DFT results

Crystal	Symmetry	Case	Theory	Remark	Result	observed
TiCoGa5	P4/mmm	-	DFT (r2SCAN)	-	average energy of a set of vacancies 0.06 eV	-
Tl4Ca8FeTiTa10O39	P1	element: O	DFT (r2SCAN)	-	surface oxygen vacancy formation energy 3.02 eV	-
La5Th3Ge6	R3	-	DFT (r2SCAN)	-	net magnetization 0.00 μ_B/atom	-
ThTeS	Pnma	elements: metals	DFT (r2SCAN)	-	energy cost of the most favourable interchange of two atoms of different species 8.06 eV	-
CoPdPt	R3m	-	DFT (r2SCAN)	-	E_f -0.04 eV per atom	-
HfRe3N6	P6_3/mcm	-	DFT (r2SCAN)	-	E_f -0.55 eV per atom	-
Ca2NiTeO6	P21/c	(100) surface	DFT (r2SCAN)	-	surface energy γ 1.34 J/m^2	-
CuNi2Se6	Pbca	-	DFT (r2SCAN)	-	E_f -0.26 eV per atom	-
ordered Ba1.5Ca0.5Be2CN4	P4/nbm	-	DFT (r2SCAN)	-	K0 92 GPa	-
ordered MnGa0.5Al1.5B	Pmmn	-	DFT (r2SCAN)	-	maximum local magnetic moment 1.24 μ_B; μ_0M_s 0.00 T; absolute spin polarisation at the Fermi level 0.00 %; energy of the lowest non-ferromagnetic order relative to the ferromagnetic state -50 meV per magnetic atom	-
Sc2TeI4	Im-3m	-	HSE06 with spin-orbit coupling	-	calculated VBM–CBM gap 1.86 eV	-
copper(II) telluride (CuTe)	P-3m1	-	RPBE	on (01−16)	RPBE potential of zero charge U_PZC 0.16 V; EDL capacitance calculated with the RPBE functional 14.9 μF/cm²	-
AlGeTe	P-3m1	-	the study of doping limits (r2SCAN+rVV10, against HSE06's band edges)	-	p-type doping limit above the VBM -0.51 eV	-
NaCaSbO4	Pnma	-	DFT (r2SCAN)	-	mean atomic volume 12.6 Å³/atom	-
α-V2O5	Pmmn	-	r2SCAN+D4	-	crystal density 3.46 g/cm³; decomposition energy (negative if stable) 14 meV atom⁻¹	density 3.35 g/cm³ (orthorhombic, theoretical density)
Co15Ga16Sn(110) surface	Fm-3m	-	DFT (r2SCAN)	-	surface energy γ 1.12 J/m^2	-
Al4Sb3As	Pmn21	interstitial H	r2SCAN+rVV10, against HSE06's band edges	-	donor ionisation energy (EC − ED) 1.27 eV; acceptor CTL w.r.t. VBM 0.44 eV; trap depth of the deepest defect level, relative to the nearest band edge 0.44 eV; E_f(H_i⁺, EF = E_VBM) 1.45 eV	-
Ni2RuAl2Te	P4/nmm	-	DFT (r2SCAN)	-	E_f -0.49 eV per atom	-
NaNb3Mo2O14	R32	-	hybrid DFT (HSE06)	-	calculated minimum direct band gap 4.45 eV; calculated E_gap with SO coupling 4.15 eV; crystal density 3.67 g/cm³; decomposition energy (negative if stable) 45 meV atom⁻¹	-
Na2Li9Ti19WB48	R3m	-	DFT (r2SCAN)	-	mean atomic volume 10.1 Å³/atom	-
AlSi2C2N	Cmc2_1	-	DFT (r2SCAN)	-	decomposition energy (negative if stable) 41 meV atom⁻¹; cohesive energy of the solid 6.19 eV per atom	-
CsZnAsO4	P2_1/c	-	DFT (r2SCAN)	-	E_f -1.73 eV per atom	-
KNa2Cu2AgP2	P2/c	-	DFT (r2SCAN)	-	mean atomic volume 20.6 Å³/atom	-
tungsten disilicide (WSi2)	C2/m	(15-1) surface plane	DFT (r2SCAN)	-	surface energy γ 2.09 J/m^2	-
Ca15Tc(O2)16	I4/mmm	-	DFT (r2SCAN)	the magnetic order is undecided	maximum local magnetic moment 3.63 μ_B; μ_0M_s 0.10 T; energy of the lowest non-ferromagnetic order relative to the ferromagnetic state -1 meV per magnetic atom	-
Na3Er4CuPd24O32	R3	-	DFT (PBEsol)	-	crystal density 8.62 g/cm³; decomposition energy (negative if stable) 21 meV atom⁻¹; DOS(EF) 0.16 per eV per atom	-
Gd2Mn2O7	Ima2	(010) surface	DFT (r2SCAN)	-	surface energy γ 1.10 J/m^2	-
BiGaS3	Cm	-	r2SCAN+rVV10	-	crystal density 5.00 g/cm³; cohesive energy of the solid 3.56 eV per atom	-
LuAl(BO3)2	R-3	-	DFT (r2SCAN)	-	K0 191 GPa	-
Cs2Ni2Cu4P5	I4/mmm	(001) surface, no spin	DFT (PBEsol)	-	surface energy γ 0.33 J/m^2	-
MnCo5Pt4	C2/m	(100) surface	DFT (r2SCAN)	-	work function Φ 4.31 eV	-
Mn4SiBi2	I4/mcm	-	DFT (r2SCAN)	-	maximum local magnetic moment 3.70 μ_B; μ_0M_s 0.00 T; absolute spin polarisation at the Fermi level 0.00 %; energy of the lowest non-ferromagnetic order relative to the ferromagnetic state -27.9 meV per magnetic atom	-